First-principles data

rhombohedral AlIn2GaO6 (space group R3, no. 146)
functional: MACE-MPA-0 (machine-learned potential)
C44: 73.60 GPa
ν_VRH: 0.307
longitudinal sound velocity v_l (polycrystalline): 6.752 km s⁻¹
polycrystalline transverse sound velocity: 3.561 km s⁻¹
Debye temperature from elastic constants: 530.0 K

In2AlGaSbAs3 (space group R3m)
functional: MACE-MPA-0 (machine-learned potential)
C44: 19.60 GPa